- Ge on Si's site near the interface of HfO2/SiO2 on Si(001), 0.2 Å into the amorphous HfO2 from interface 2, the first interface of SiO2 with HfO2, at a site bonded to 4 O: r²SCAN (remark: one site in one model; shallow levels aren't counted) stable charge state throughout the Si band gap 0.00 e
- N dangling bond (backed by three Si) with added F near the interface of Si3N4 on Si(111), at a depth of 5.1 Å in amorphous Si3N4 from interface 1: HSE (remark: one site in one model; shallow levels aren't counted; a lower structure may be missing) stable charge state throughout the Si band gap 0.00 e
- O vacancy with added 2 F near the interface of SiO2 on Si(001) (model 2), at a depth of 1.4 Å in amorphous SiO2 from interface 1: HSE (remark: one site in one model; shallow levels aren't counted) stable charge state throughout the Si band gap 0.00 e
- interstitial Si near the interface of Si4O5N2 on Si(001), 0.3 Å into amorphous Si4O5N2 from interface 1, bonded to 1 N + 3 Si at charge +2 and to 1 O + 2 Si at charge -2: HISS (remark: one site in one model; shallow levels aren't counted) stable charge state throughout the Si band gap 0.00 e